First-principles data

[PET-OMAD-S+D3(BJ) (machine-learned potential)] zinc-blende CuCl in F-43m, (110) surface, 11.2 Å film: surface energy = 0.13 J/m²
[r2SCAN] MgHfB₄ in Pmmm, Hᵢ[0], 24-atom cell: maximum atomic displacement in the host lattice = 0.089 angstrom
[LDA] SnPb₂GeSe₄ in P4/mmm (remark: doubtful: the cell and its end members may not have kept one structure): alloy formation enthalpy from the Pm3̄m parent compounds SnPb₃Se₄ and SnGe₃Se₄ = 35.63 meV per atom
[LDA] 3R-MoTe2 in R3m, sheet, 2 layers (remark: doubtful): valence band maximum below the vacuum level = 5.00 eV [experiment: MoTe2 (P63/mmc): ionisation energy 4.9 eV ((0001) face, photoemission)]
[PBEsol] Li2TaNbS6 in R3, neutral Li vacancy (site 1 of 2), 30-atom cell: calculated energy gap between occupied and unoccupied states = 0.000 eV
[LDA] MgCd2Zn2Te5 in R3m, (11-20) surface, 4.5 Å film: calculated smallest valence-to-conduction band gap at the same k-point = 2.462 eV
[r2SCAN] WGeSi in C2/m, In substituting for Ge, 1 in 12: ΔE_sub = 1.13 eV
[PBEsol] NiAs-type CrSb in P63/mmc, (11-20) surface, 5.9 Å film: ⟨dNN⟩ = 2.659 angstrom, film thickness (nucleus to nucleus) = 3.918 angstrom, shortest interatomic distance = 2.656 angstrom
[PBEsol] Al₄As₃P in P4̄3m (remark: doubtful): static relative permittivity = 11.3
[PBE] cesium silver indium chloride double perovskite, Ge_In, 1 in 4 (remark: doubtful): total magnetic moment per cell = 0.499 μ_B, largest atomic spin magnetic moment = 0.105 μ_B
[r2SCAN+D3(BJ)-ATM] MnP-type PdGe in Pnma, (001) surface, 6.2 Å film: surface energy = 1.51 J/m²
[HSE06] WSSe in P3̄m1, atomically thin sheet, 4 layers: valence band maximum below the vacuum level = 5.57 eV
[PBE] TaPtSi2 in Pmn21, (100) surface, 7.0 Å film: valence band maximum below the vacuum level = 4.56 eV
[SevenNet-0 (machine-learned potential)] Rh₃Co₄Ru₅ in C2: mean atomic volume = 13.1 A^3/atom
[HSE06] cubic perovskite KMnF3 in Pm-3m, Cu substituting for Mn, 25% Cu (remark: not the ground state): calculated widest band gap in the vicinity of the Fermi level = 3.195 eV, calculated energy gap between occupied and unoccupied states = 0.000 eV, total magnetic moment per cell = 14 μ_B, largest atomic spin magnetic moment = 4.555 μ_B
[PBEsol] Ba₂TiO₄ (barium orthotitanate) in I4/mmm, (001)-oriented surface, 20.2 Å film: conduction band minimum below the vacuum level = 1.47 eV
[HSEsol] NaAgO (110) surface in F4̄3m, 4.0 Å film: conduction band minimum below the vacuum level = 3.71 eV
[PET-OMat-S+D3(BJ) (machine-learned potential)] Sc₂AlN₃ in Immm: mean atomic volume = 10.3 A^3/atom
[PBE+D3] GeSiO₄ (010) surface in Cmmm, 6.1 Å film: conduction band minimum below the vacuum level = 5.41 eV
[PBE] Heusler Ni₂MnSn (110) surface, 6.4 Å film: electronic density of states near the Fermi level (within about 0.2 eV) = 0.630 states/eV per atom, spin polarization P close to the Fermi level = -11.82 %, largest atomic spin magnetic moment = 3.734 μ_B
[PBEsol] MnBi (manganese bismuth) in P6₃/mmc, (101̄0)-oriented surface, 11.0 Å film: surface energy = 0.85 J/m²
[HSE06@PBE] Ga3P2As in P3m1, (11-20) surface, 5.8 Å film: calculated band gap = 0.94 eV
[PBE] LaIn₃ in R3̄m: a-axis lattice constant = 6.776 angstrom, cell parameter along the c axis = 8.325 angstrom, density = 7.274 g/cm³, ⟨dNN⟩ = 3.388 angstrom, average nearest-neighbor distance around La (CN = 12) = 3.392 angstrom
[HSE06@PBE] SrPbBr₂I₂ in C2/m, atomically thin sheet, 2 layers: valence band maximum below the vacuum level = 7.12 eV